First-principles data

a-InGaZnO4 at a low density of 5.24 g/cm³, Zn atom (bonded to 4 O; 3.96 Å from the defect) at an O vacancy holding one H (charge +1; as H on metal; the missing O was bonded to 2 Ga and 1 Zn; nearest metals Ga at 1.7 Å, Ga at 1.8 Å, Zn at 3.4 Å, Ga at 3.9 Å and In at 3.9 Å) | HSE06 on r2SCAN geometries (remark: such values missed their lab check; a learned potential made the glass) | ⁶⁷Zn quadrupole coupling C_Q (eQV_zz/h) 27.9 MHz